{"compound": "Fe3Ni2 intermetallic", "space_group": "C2/m, monoclinic", "system": "(100) surface, 5.7-Å-thick slab", "method": "DFT-PBEsol", "nearest-neighbor distance averaged over all atoms [Å]": 2.329, "slab thickness d between the centres of the outermost atoms [Å]": 4.324, "min. internuclear distance [Å]": 2.278}
{"compound": "tantalum niobium phosphide (TaNbP2)", "space_group": "P-6m2, hexagonal", "system": "(11-20) surface, 5.0-Å-thick slab", "method": "DFT-PBE", "nearest-neighbor distance averaged over all atoms [Å]": 2.508, "slab thickness d between the centres of the outermost atoms [Å]": 3.715, "min. internuclear distance [Å]": 2.495}